When the metal atom (of those within 4 Å) whose 1s level changes most at interstitial H (charge +1) in amorphous InGaZnO4 of low density (5.24 g/cm³) is calculated with LAK ΔSCF on r²SCAN geometries (remark: not checked against measurements; a learned potential made the glass; without the cell's charged background, about 0.2 eV higher per unit of positive charge; some sites aren't minima in HSE06), the average Ga 2p binding energy shift for 11 sites occupied by Ga, with respect to the Ga average in the defect-free film is 0.26 eV, the minimum Ga 2p core-level binding-energy shift over 11 Ga sites (relative to the Ga mean in the defect-free film) is -0.04 eV and the highest Ga 2p core-level shift among 11 Ga sites, relative to the mean Ga 2p binding energy of the defect-free film is 0.67 eV.